First-principles data

| Crystal | Symmetry | Theory | Result |
|---|---|---|---|
| Zn2LaSi2 | I4/mmm | r2SCAN meta-GGA | E_form -0.47 eV per atom |
| GaInAu2Te4 | Pccm | AMSET without the carriers' screening of phonons (r²SCAN's bands fitted to HSE06's, with spin-orbit coupling) | fraction of hole scattering due to polar phonons in the pure crystal at 600 K 83 %; AMSET peak σS² along the most favorable axis divided by σS² along the least favorable axis at equal p-type doping and 600 K 3.5; doping-optimised p-type AMSET power factor along the most favourable axis at 600 K 35.3 μW/(cm K²); p-type conductivity at p = 10¹⁹ cm⁻³ and 600 K (AMSET) 13 S/cm; μh (p = 10¹⁹ cm⁻³, 600 K, AMSET) 8 cm²/Vs |